Calculated properties

| formula | case | method | remark | result |
|---|---|---|---|---|
| Sc(OH)F(H2O)-NHSc(OH)2(H2O) + H2O2(aq) Sc-N bond-cleavage step without O-O scission, on a cluster model of ScN | with 3 extra explicit water molecules and 1 M etchant, route where the new group first attaches to the metal | ωB97M-V/SMD//B3LYP-D4 | this method missed its lab check; the change with temperature is unreliable; the metal has fewer neighbors than in many solids, so may react far more easily than its film; the metal may hold too few waters; ωB97M-V's barriers on metals are below measured ones; forms with a further bridge, which can be much lower, were left out | Gibbs free energy barrier at 80 °C (largest rise from the reactants or any preceding minimum, including off-path minima) 55.9 kJ/mol; decadic logarithm of the Eyring–Polanyi rate per bond in s⁻¹ at 80 °C with etchant at 1 mol dm⁻³ 4.6 |
| Al-P bond breaking by HCl(aq) in AlP modeled as an AlCl2(H2O)-PH2 cluster | 3 more waters included explicitly, 1 mol dm⁻³ etchant with its components already associated, metal first takes up the new ligand | ωB97M-V/SMD//B3LYP-D4 | this method missed its lab check; the change with temperature is unreliable; the metal has fewer neighbors than in many solids, so may react far more easily than its film; the metal may hold too few waters; ωB97M-V's barriers on metals are below measured ones | activation free energy at 80 °C (largest rise from the reactants or any earlier minimum) 53.6 kJ/mol; log10 of the Eyring rate constant per bond (s⁻¹) at 80 °C and 1 M preassociated etchant 4.9 |
| aqueous-phase hydrolysis of the Cd-Se linkage by water in the Cd(OH)(H2O)2-SeH cluster representing CdSe | hydrolytic cleavage in neat water with 3 additional explicit waters | ωB97M-V/SMD//B3LYP-D4 | this method missed its lab check; the change with temperature is unreliable; the metal has fewer neighbors than in many solids, so may react far more easily than its film; the metal may hold too few waters; ωB97M-V's barriers on metals are below measured ones | activation free energy at 80 °C (largest rise from the reactants or any earlier minimum) 60.2 kJ/mol; log10 of the Eyring rate constant per bond (s⁻¹) in pure water at 80 °C 4.0; activation free energy at 160 °C (largest rise from the reactants or any earlier minimum) 75.2 kJ/mol; log10 of the Eyring rate constant per bond (s⁻¹) in pure water at 160 °C 3.9 |
| the aqueous cleavage of the Si-O bond of Si(OH)3-OSi(OH)2F (a cluster model of SiO2) by water (helped by H3PO4) | 3 further explicit waters, etchant at 1 mol/L, associative path | ωB97M-V/SMD//B3LYP-D4 | this method missed its lab check; the change with temperature is unreliable | activation free energy at 80 °C (largest rise from the reactants or any earlier minimum) 79.7 kJ/mol; decadic logarithm of the Eyring–Polanyi rate per bond in s⁻¹ at 80 °C with etchant at 1 mol dm⁻³ 1.1; activation free energy at 160 °C (largest rise from the reactants or any earlier minimum) 98.5 kJ/mol; decadic logarithm of the Eyring–Polanyi rate per bond in s⁻¹ at 160 °C with etchant at 1 mol dm⁻³ 1.1 |
| In-P bond breaking by OH⁻(aq) in InP modeled as an In(OH)2(H2O)-PH2 cluster | explicit solvation by 4 extra waters, 1 molar etchant, hydrolytic mechanism | ωB97M-V/SMD//B3LYP-D4 | this method missed its lab check; the change with temperature is unreliable; the metal has fewer neighbors than in many solids, so may react far more easily than its film; the metal may hold too few waters; ωB97M-V's barriers on metals are below measured ones | activation free energy at 80 °C (largest rise from the reactants or any earlier minimum) 99.4 kJ/mol; decadic logarithm of the Eyring–Polanyi rate per bond in s⁻¹ at 80 °C with etchant at 1 mol dm⁻³ -1.8 |
| the aqueous cleavage of the Si-N bond of SiF3-NHSiH3 (a cluster model of silicon nitride) by acid hydrolysis with H3O⁺ | 1 further explicit water, etchant at 1 mol/L, associative path | ωB97M-V/SMD//B3LYP-D4 | this method missed its lab check; the change with temperature is unreliable; with so few waters the barrier may be far off; ωB97M-V's Si-N barriers are far below those from measured etch rates | activation free energy at 80 °C (largest rise from the reactants or any earlier minimum) 61.7 kJ/mol; decadic logarithm of the Eyring–Polanyi rate per bond in s⁻¹ at 80 °C with etchant at 1 mol dm⁻³ 3.7; activation free energy at 160 °C (largest rise from the reactants or any earlier minimum) 71.8 kJ/mol; decadic logarithm of the Eyring–Polanyi rate per bond in s⁻¹ at 160 °C with etchant at 1 mol dm⁻³ 4.3 |
| aqueous cleavage of the Si-O bond of Si(C(CH3)3)(OH)2-OSiH3 (a cluster model of a low-k film or a silane's monolayer) by water | pure water, 3 explicit water molecules added, via the associative pathway | ωB97M-V/SMD//B3LYP-D4 | this method missed its lab check; the change with temperature is unreliable | activation free energy at 80 °C (largest rise from the reactants or any earlier minimum) 130.3 kJ/mol; log10 of the Eyring rate constant per bond (s⁻¹) in pure water at 80 °C -6.4; activation free energy at 160 °C (largest rise from the reactants or any earlier minimum) 146.4 kJ/mol; log10 of the Eyring rate constant per bond (s⁻¹) in pure water at 160 °C -4.7 |
| HF-mediated aqueous cleavage, with H3O⁺, of the Si-Si bond of SiH(OH)-Si on a cage edge, in a ten-atom silicon cluster model capped with H mimicking a (100) face | extra explicit H2O: 3, etchant: 1 mol/L, preassociated, mechanism: associative | ωB97M-V/SMD//B3LYP-D4 | this method missed its lab check; the change with temperature is unreliable | activation free energy at 80 °C (largest rise from the reactants or any earlier minimum) 104.8 kJ/mol; log10 of the Eyring rate constant per bond (s⁻¹) at 80 °C and 1 M preassociated etchant -2.6 |
| aqueous cleavage of the Si-H bond of Si(CH3)3-H (a cluster model of hydrogen-rich SiC or SiCO) by water | direct pathway with no adduct intermediate, in pure water, 3 extra water molecules treated explicitly | ωB97M-V/SMD//B3LYP-D4 | this method missed its lab check; the change with temperature is unreliable | activation free energy at 80 °C (largest rise from the reactants or any earlier minimum) 170.8 kJ/mol; log10 of the Eyring rate constant per bond (s⁻¹) in pure water at 80 °C -12.4; activation free energy at 160 °C (largest rise from the reactants or any earlier minimum) 180.5 kJ/mol; log10 of the Eyring rate constant per bond (s⁻¹) in pure water at 160 °C -8.8 |
| HO2⁻-mediated Ge–H bond oxidation of the SiGe model cluster Ge(SiH3)2(OH)–H in aqueous solution | one-step oxidation, [etchant] = 1 M, 3 extra explicit H2O | ωB97M-V/SMD//B3LYP-D4 | this method missed its lab check; the change with temperature is unreliable; probably too high, as this functional overestimates saddles with a long O-O bond; ωB97M-V's barriers for Ge and SiGe are far above those from measured etch rates | activation free energy at 80 °C (largest rise from the reactants or any earlier minimum) 122.8 kJ/mol; decadic logarithm of the Eyring–Polanyi rate per bond in s⁻¹ at 80 °C with etchant at 1 mol dm⁻³ -5.3 |
| Si-O bond breaking by H2PO4⁻(aq) in SiO2 modeled as a Si(OSiH3)3-OSiH3 cluster | with 3 extra explicit water molecules and 1 M etchant, via an associative route | ωB97M-V/SMD//B3LYP-D4 | this method missed its lab check; the change with temperature is unreliable | activation free energy at 80 °C (largest rise from the reactants or any earlier minimum) 72.5 kJ/mol; decadic logarithm of the Eyring–Polanyi rate per bond in s⁻¹ at 80 °C with etchant at 1 mol dm⁻³ 2.1; activation free energy at 160 °C (largest rise from the reactants or any earlier minimum) 90.8 kJ/mol; decadic logarithm of the Eyring–Polanyi rate per bond in s⁻¹ at 160 °C with etchant at 1 mol dm⁻³ 2.0 |
| aqueous Ge–Ge bond scission in the Ge model cluster GeH2(GeH3)–GeH3 by HF | 1 extra explicit H2O, 1 M etchant, direct path, no adduct | ωB97M-V/SMD//B3LYP-D4 | this method missed its lab check; the change with temperature is unreliable; ωB97M-V's barriers for Ge and SiGe are far above those from measured etch rates | activation free energy at 80 °C (largest rise from the reactants or any earlier minimum) 208.2 kJ/mol; decadic logarithm of the Eyring–Polanyi rate per bond in s⁻¹ at 80 °C with etchant at 1 mol dm⁻³ -17.9 |
| silicon nitride wet-etch step in which two HF molecules cleave the Si-N bond of the model cluster Si(NH2)2(OH)-N(SiH3)2 in water | extra explicit H2O: 3, etchant: 1 mol/L, preassociated, mechanism: associative | ωB97M-V/SMD//B3LYP-D4 | this method missed its lab check; the change with temperature is unreliable; probably overstates the barrier, as another protonated group would leave first; ωB97M-V's Si-N barriers are far below those from measured etch rates | activation free energy at 80 °C (largest rise from the reactants or any earlier minimum) 81.1 kJ/mol; log10 of the Eyring rate constant per bond (s⁻¹) at 80 °C and 1 M preassociated etchant 0.9 |
| Si-Ge bond breaking by HF2⁻(aq) in SiGe modeled as a SiH2(GeH3)-GeH3 cluster | with 4 extra explicit water molecules and 1 M etchant, via an associative route | ωB97M-V/SMD//B3LYP-D4 | this method missed its lab check; the change with temperature is unreliable; ωB97M-V's barriers for Ge and SiGe are far above those from measured etch rates | activation free energy at 80 °C (largest rise from the reactants or any earlier minimum) 90.1 kJ/mol; decadic logarithm of the Eyring–Polanyi rate per bond in s⁻¹ at 80 °C with etchant at 1 mol dm⁻³ -0.5 |
| In–P bond scission in InCl2(H2O)-PH2, a molecular model of InP, via acidic hydrolysis with H3O⁺ in water | explicit solvation by 3 extra waters, 1 molar etchant, hydrolytic mechanism | ωB97M-V/SMD//B3LYP-D4 | this method missed its lab check; the change with temperature is unreliable; the metal has fewer neighbors than in many solids, so may react far more easily than its film; the metal may hold too few waters; ωB97M-V's barriers on metals are below measured ones | activation free energy at 80 °C (largest rise from the reactants or any earlier minimum) 78.0 kJ/mol; decadic logarithm of the Eyring–Polanyi rate per bond in s⁻¹ at 80 °C with etchant at 1 mol dm⁻³ 1.3; activation free energy at 160 °C (largest rise from the reactants or any earlier minimum) 93.7 kJ/mol; decadic logarithm of the Eyring–Polanyi rate per bond in s⁻¹ at 160 °C with etchant at 1 mol dm⁻³ 1.7 |
| Ge-H scission in the germanium cluster model Ge(GeH3)3-H by H2O, assisted by NH3, in water | 1 M etchant, +3 explicit H2O, direct reaction, no adduct formed | ωB97M-V/SMD//B3LYP-D4 | this method missed its lab check; the change with temperature is unreliable; ωB97M-V's barriers for Ge and SiGe are far above those from measured etch rates | activation free energy at 80 °C (largest rise from the reactants or any earlier minimum) 160.6 kJ/mol; decadic logarithm of the Eyring–Polanyi rate per bond in s⁻¹ at 80 °C with etchant at 1 mol dm⁻³ -10.9 |
| Cd-Te bond breaking by H3PO4(aq) in CdTe modeled as a Cd(OH)(H2O)2-TeH cluster | with 3 extra explicit water molecules and 1 M etchant, route where the new group first attaches to the metal | ωB97M-V/SMD//B3LYP-D4 | this method missed its lab check; the change with temperature is unreliable; the metal has fewer neighbors than in many solids, so may react far more easily than its film; the metal may hold too few waters; ωB97M-V's barriers on metals are below measured ones | activation free energy at 80 °C (largest rise from the reactants or any earlier minimum) 50.3 kJ/mol; decadic logarithm of the Eyring–Polanyi rate per bond in s⁻¹ at 80 °C with etchant at 1 mol dm⁻³ 5.4; activation free energy at 160 °C (largest rise from the reactants or any earlier minimum) 47.9 kJ/mol; decadic logarithm of the Eyring–Polanyi rate per bond in s⁻¹ at 160 °C with etchant at 1 mol dm⁻³ 7.2 |
| aqueous cleavage of the Si-O bond of Si(OSiH3)2(O⁻)-OSiH3 (a cluster model of SiO2 in an alkali) by F⁻ | with 3 extra explicit water molecules and 1 M etchant, via an associative route | ωB97M-V/SMD//B3LYP-D4 | this method missed its lab check; the change with temperature is unreliable; a structure keeps a stray imaginary mode; continuum solvation is poor at so high a charge | activation free energy at 80 °C (largest rise from the reactants or any earlier minimum) 87.6 kJ/mol; decadic logarithm of the Eyring–Polanyi rate per bond in s⁻¹ at 80 °C with etchant at 1 mol dm⁻³ -0.1 |
| aqueous cleavage of the Ti-N bond of Ti(OOH)(OH)2-NHTi(OH)3 (a cluster model of titanium nitride in peroxide) by HF2⁻ | with 3 extra explicit water molecules and 1 M etchant, route where the new group first attaches to the metal | ωB97M-V/SMD//B3LYP-D4 | this method missed its lab check; the change with temperature is unreliable; a structure keeps a stray imaginary mode; rough, as its top isn't a saddle; the metal has fewer neighbors than in many solids, so may react far more easily than its film; the metal may hold too few waters; ωB97M-V's barriers on metals are below measured ones; forms with a further bridge, which can be much lower, were left out | activation free energy at 80 °C (largest rise from the reactants or any earlier minimum) 24.4 kJ/mol; decadic logarithm of the Eyring–Polanyi rate per bond in s⁻¹ at 80 °C with etchant at 1 mol dm⁻³ 9.3 |
| oxidation of the Ge-Ge bond of cluster-model germanium, Ge(GeH3)3-GeH3, by peracetic acid (PAA) with added HF in water | 3 additional explicit water molecules, 1 M preassociated etchant, single-step oxidation | ωB97M-V/SMD//B3LYP-D4 | this method missed its lab check; the change with temperature is unreliable; B3LYP-D4 and ωB97M-V disagree, so the saddle may be misplaced; probably too high, as this functional overestimates saddles with a long O-O bond; ωB97M-V's barriers for Ge and SiGe are far above those from measured etch rates | activation free energy at 80 °C (largest rise from the reactants or any earlier minimum) 161.1 kJ/mol; log10 of the Eyring rate constant per bond (s⁻¹) at 80 °C and 1 M preassociated etchant -11.0 |
| the aqueous cleavage of the Ge-O bond of GeH3-OH by OH⁻ | 3 further explicit waters, etchant at 1 mol/L, associative path | ωB97M-V/SMD//B3LYP-D4 | this method missed its lab check; the change with temperature is unreliable | activation free energy at 80 °C (largest rise from the reactants or any earlier minimum) 48.0 kJ/mol; decadic logarithm of the Eyring–Polanyi rate per bond in s⁻¹ at 80 °C with etchant at 1 mol dm⁻³ 5.8 |
| aqueous cleavage of the Si-Si bond of SiF2-Si on an edge of a ten-atom cage cut from silicon and capped with H, as on a (100) face (a cluster model of silicon) by acid hydrolysis with H3O⁺ | with 3 extra explicit water molecules and 1 M etchant, via an associative route | ωB97M-V/SMD//B3LYP-D4 | this method missed its lab check; the change with temperature is unreliable; rough, as its top isn't a saddle; probably too high, as the hydronium must stay beside the bond | activation free energy at 80 °C (largest rise from the reactants or any earlier minimum) 143.7 kJ/mol; decadic logarithm of the Eyring–Polanyi rate per bond in s⁻¹ at 80 °C with etchant at 1 mol dm⁻³ -8.4; activation free energy at 160 °C (largest rise from the reactants or any earlier minimum) 161.3 kJ/mol; decadic logarithm of the Eyring–Polanyi rate per bond in s⁻¹ at 160 °C with etchant at 1 mol dm⁻³ -6.5 |
| aqueous-phase scission of the tin–oxygen bond in Sn(OH)3-OSn(OH)3 (a molecular model for SnO2) by H2O2 (whose oxygen–oxygen bond stays intact) | with 3 extra explicit water molecules and 1 M etchant, route where the new group first attaches to the metal | ωB97M-V/SMD//B3LYP-D4 | this method missed its lab check; the change with temperature is unreliable; the metal has fewer neighbors than in many solids, so may react far more easily than its film; the metal may hold too few waters; ωB97M-V's barriers on metals are below measured ones; forms with a further bridge, which can be much lower, were left out | activation free energy at 80 °C (largest rise from the reactants or any earlier minimum) 41.1 kJ/mol; decadic logarithm of the Eyring–Polanyi rate per bond in s⁻¹ at 80 °C with etchant at 1 mol dm⁻³ 6.8 |
| the aqueous cleavage of the In-P bond of In(OH)2(H2O)-PH2 (a cluster model of InP) by H2SO4 | 3 further explicit waters, etchant at 1 mol/L, its parts already together, a path on which the metal first binds the new group | ωB97M-V/SMD//B3LYP-D4 | this method missed its lab check; the change with temperature is unreliable; the metal has fewer neighbors than in many solids, so may react far more easily than its film; the metal may hold too few waters; ωB97M-V's barriers on metals are below measured ones | Gibbs free energy barrier at 80 °C (largest rise from the reactants or any preceding minimum, including off-path minima) 88.1 kJ/mol; log10 of the Eyring rate constant per bond (s⁻¹) at 80 °C and 1 M preassociated etchant -0.2; Gibbs free energy barrier at 160 °C (largest rise from the reactants or any preceding minimum, including off-path minima) 88.8 kJ/mol; log10 of the Eyring rate constant per bond (s⁻¹) at 160 °C and 1 M preassociated etchant 2.3 |
| Ge–Si bond oxidation in GeH2(OH)-SiH3 (SiGe model cluster) by aqueous ClO⁻ | stepwise oxidation mechanism, 3 additional explicit waters, etchant concentration 1 mol/L | ωB97M-V/SMD//B3LYP-D4 | this method missed its lab check; the change with temperature is unreliable; only the oxidant's O transfer was searched, and its Cl transfer may be much faster; ωB97M-V's barriers for Ge and SiGe are far above those from measured etch rates | activation free energy at 80 °C (largest rise from the reactants or any earlier minimum) 56.3 kJ/mol; decadic logarithm of the Eyring–Polanyi rate per bond in s⁻¹ at 80 °C with etchant at 1 mol dm⁻³ 4.5 |
| the aqueous oxidation of the Si-C bond of SiF3-CH2SiH3 (a cluster model of SiC or SiCO) by H2O2 with F⁻ | 3 further explicit waters, etchant at 1 mol/L, its parts already together, multistep oxidation | ωB97M-V/SMD//B3LYP-D4 | this method missed its lab check; the change with temperature is unreliable; probably too high, as this functional overestimates saddles with a long O-O bond | activation free energy at 80 °C (largest rise from the reactants or any earlier minimum) 117.0 kJ/mol; log10 of the Eyring rate constant per bond (s⁻¹) at 80 °C and 1 M preassociated etchant -4.4 |
| Ti-N cleavage by F⁻(aq) in TiF3-NHTi(OH)3 (oxidized Ti nitride surface, cluster model) | with 3 extra explicit water molecules and 1 M etchant, route where the new group first attaches to the metal | ωB97M-V/SMD//B3LYP-D4 | this method missed its lab check; the change with temperature is unreliable; the metal has fewer neighbors than in many solids, so may react far more easily than its film; the metal may hold too few waters; ωB97M-V's barriers on metals are below measured ones; forms with a further bridge, which can be much lower, were left out | activation free energy at 80 °C (largest rise from the reactants or any earlier minimum) 35.3 kJ/mol; decadic logarithm of the Eyring–Polanyi rate per bond in s⁻¹ at 80 °C with etchant at 1 mol dm⁻³ 7.7 |